compound  system  theory  remark  result
(101) face of alpha-cristobalite SiO$_2$ carrying 4.9 hydroxyls per square nanometre as single silanols  surface O atom (bonded to Si, and to Fe of the adsorbate; 0.3 Å below the adsorbate-free surface's top heavy atom) beside the adsorbed product of the step O-Fe(C5H5)* + HCOOH → O-Fe(O2CH)* + CpH (earlier: FeCp2 binds at O-H and loses Cp as CpH), surface coverage 0.61 nm⁻²  r2SCAN ΔSCF on r2SCAN+rVV10 geometries  its lab check passed, but had no case like this; the product may have lower forms; less sure, as electrons probably drifted into a level that the hole pulls down  O 1s BE (vs. E$_{vac}$ of the adsorbate-free surface, one-point calibration to experiment) 536.47 eV; O 1s binding energy shift relative to the substrate peak -1.51 eV; O 1s final-state shift vs. the substrate line -0.48 eV
hydroxyl-covered monoclinic HfO$_2$($\bar{1}$11) with OH densities of 2.3 nm⁻² (terminal) and 2.3 nm⁻² (bridging)  surface O atom (bonded to H and Hf, and to Ta of the adsorbate; donating an H bond to O; 0.3 Å above the adsorbate-free surface's top heavy atom) beside intact adsorbed TaF5, surface coverage 0.76 nm⁻²  HSE06 ΔSCF on r2SCAN+rVV10 geometries  its lab check passed, but had no case like this; partly dissociated, with a bond stretched by over 18%; a bond of the surface opens  O 1s BE (vs. E$_{vac}$ of the adsorbate-free surface, one-point calibration to experiment) 536.67 eV; O 1s binding energy shift relative to the substrate peak 1.47 eV